Simulation summary

hexagonal Sb2Te (P-3m1, trigonal), T = 300 K by r²SCAN+rVV10 (remark: Its ground state's k-mesh showed a gap that its calculated bands lack, so these runs had an insulator's smearing and k-points, and their numbers may be far off) -> cutoff frequency for 50% of the phonon heat transport 47 cm^-1, cutoff frequency for 90% of the phonon heat transport 94 cm^-1
BaCuTe2O6 (C2/c, monoclinic), T = 600 K by DFT-r2SCAN -> cutoff frequency for 50% of the phonon heat transport 40 cm^-1, cutoff frequency for 90% of the phonon heat transport 221 cm^-1
NiK2O2 (I4/mmm, tetragonal), T = 300 K by r²SCAN+U -> cutoff frequency for 50% of the phonon heat transport 66 cm^-1, cutoff frequency for 90% of the phonon heat transport 123 cm^-1
CsBe4B3O9 (Pnma, orthorhombic), T = 600 K by DFT-r2SCAN -> cutoff frequency for 50% of the phonon heat transport 119 cm^-1, cutoff frequency for 90% of the phonon heat transport 532 cm^-1
TiP2O6F2 (P-3, trigonal), T = 300 K by r²SCAN+rVV10 -> cutoff frequency for 50% of the phonon heat transport 63 cm^-1, cutoff frequency for 90% of the phonon heat transport 348 cm^-1
UAgCsTe3 (Cmcm, orthorhombic), T = 300 K by r²SCAN+rVV10 -> cutoff frequency for 50% of the phonon heat transport 29 cm^-1, cutoff frequency for 90% of the phonon heat transport 73 cm^-1
TiHfBa2N4 (P4mm, tetragonal), T = 600 K by DFT-r2SCAN -> cutoff frequency for 50% of the phonon heat transport 67 cm^-1, cutoff frequency for 90% of the phonon heat transport 398 cm^-1
FeBi3O7 (P21, monoclinic), T = 600 K by r²SCAN+U -> cutoff frequency for 50% of the phonon heat transport 35 cm^-1, cutoff frequency for 90% of the phonon heat transport 164 cm^-1
CuCdGaS3 (Cm), at 300 K by DFT-r2SCAN -> cutoff frequency for 50% of the phonon heat transport 35 cm^-1, cutoff frequency for 90% of the phonon heat transport 67 cm^-1
MgMnO5P (Cc, monoclinic), T = 600 K by r²SCAN+U -> cutoff frequency for 50% of the phonon heat transport 81 cm^-1, cutoff frequency for 90% of the phonon heat transport 417 cm^-1
InFeTeO6 (P42nm, tetragonal), T = 300 K by r²SCAN+U -> cutoff frequency for 50% of the phonon heat transport 75 cm^-1, cutoff frequency for 90% of the phonon heat transport 165 cm^-1
V2Mg2CuO8 (P21/c, monoclinic), T = 600 K by DFT-r2SCAN -> cutoff frequency for 50% of the phonon heat transport 76 cm^-1, cutoff frequency for 90% of the phonon heat transport 255 cm^-1
tetragonal yttrium oxide chloride (P4/nmm, tetragonal), T = 300 K by DFT-r2SCAN -> cutoff frequency for 50% of the phonon heat transport 96 cm^-1, cutoff frequency for 90% of the phonon heat transport 432 cm^-1
Cr4GaCuS8 (F-43m, cubic), T = 600 K by DFT-r2SCAN -> cutoff frequency for 50% of the phonon heat transport 51 cm^-1, cutoff frequency for 90% of the phonon heat transport 137 cm^-1
stannic fluoride (I41/a, tetragonal), T = 300 K by DFT-r2SCAN -> cutoff frequency for 50% of the phonon heat transport 49 cm^-1, cutoff frequency for 90% of the phonon heat transport 176 cm^-1
SrCaMgBi2 (Cmc21), at 600 K by r²SCAN+rVV10 -> cutoff frequency for 50% of the phonon heat transport 30 cm^-1, cutoff frequency for 90% of the phonon heat transport 85 cm^-1